Calculated properties

rutile cell of 16 TiO2 formula units with 2 Ti replaced with Al and 1 O atom removed, lowest arrangement found, (110) film at -2% biaxial strain, space group Fmm2, the ideal rutile cell's axes a ≤ b, single domain at 0 K and fixed strain by r²SCAN+rVV10 with PBEsol's Born charges and ε∞ (remark: this method missed its lab check; the rutile cell can't hold a distortion that may lower it; for one orientation of the dopants; the cell is polar, so this may be a frozen ferroelectric's response; undoped rutile TiO2 comes out much too soft) → average static dielectric constant 62.0, out-of-plane ε(0) 45.2, static dielectric tensor component εaa 39.6, static permittivity εb 39.6, static dielectric constant along c 107
aqueous-phase oxidation of Ga(OH)2(H2O)-AsH2 (a model cluster for GaAs) with H2O2 at the Ga-As bond, 3 further explicit waters, etchant at 1 mol/L, multistep oxidation by PBE0-D3(BJ)/SMD//B3LYP-D4 (remark: this method missed its lab check; includes the metal's uptake of water; the metal may hold too few waters) → Gibbs energy ΔG of the post-reactive complex relative to the reactants at infinite separation (25 °C) -307.4 kJ mol⁻¹
monoclinic Ga2O3, V_Ga, on the Ga site with 4 O neighbours at a mean 1.84 Å, net spin 1 μB at charge -2 and 0 μB at charge -3, in a metastable form at charge -2 by HSE06 (remark: one charge is never the lowest (negative U); such energies were too low in their lab check) → vertical photoluminescence energy for electron capture at charge -2 0.93 eV, vertical photoionization energy for electron emission from charge state -3 3.29 eV
clean Ru(0001), reaction [C2H3O2]* + Ru(cymene)(chd) → [C2H3O2]Ru(cymene)* + chd (Ru(cymene)(chd) = (1,3-cyclohexadiene)(p-cymene)ruthenium) at a full inhibitor layer of acetic acid (bound by AcOH → C2H3O2* + ½ H2; 7.6 per nm²), less one molecule per cell,, 1.57 nm² cell by rev-vdW-DF2//r²SCAN+rVV10 (remark: not checked against measurements; a spectator ligand has slipped on or left its metal; an unconfirmed saddle) → apparent activation energy relative to the separated reactants 2.36 eV, transition-state energy relative to the adsorbed state 2.84 eV
atomic Cl adsorbed on β-Si3N4(10-10) with 4.5 NH2 and 4.5 NH per nm², coverage 0.76 per nm² by HSE06-D3//r²SCAN+rVV10 (remark: not checked against measurements) → adsorption energy E_ads (negative = exothermic) -1.35 eV, adsorption energy referenced to half a gas-phase Cl2 molecule -0.04 eV
gaseous BiH2(NHtBu) by PBE0-D3(BJ) → μ 1.05 D, highest occupied molecular orbital (HOMO) energy -6.43 eV, computed frontier orbital energy gap 5.75 eV, E_ZPE 395.1 kJ mol⁻¹, standard molar entropy at 298 K 401 J/(mol K), harmonic frequency of the mode with the highest IR intensity 1769 1/cm
Cl/InP(110) with 2.7 Cl atoms nm⁻² adsorbed on the originally clean surface, 1.47 nm² cell by r²SCAN+rVV10 (remark: a rebuilt layer, which a real surface needn't reach) → avg. Bader partial charge, added Cl on 1 In -0.63 e, mean Cl-In bond length for added Cl bonded to 1 In 2.369 Å
dissociation of H from adsorbed SiH3OC(CH3)(CHC(CH3)(O)), leaving SiH2OC(CH3)(CHC(CH3)(O))* with H* also adsorbed, on the Ni/Si-terminated (111) facet of NiSi by optB88-vdW//rev-vdW-DF2 (remark: the same calculation in rev-vdW-DF2 missed its lab check; a lower, chelated state may have been missed; the barrier may be too low, as DFT didn't follow the whole path) → activation energy from the adsorbed reactant 0.31 eV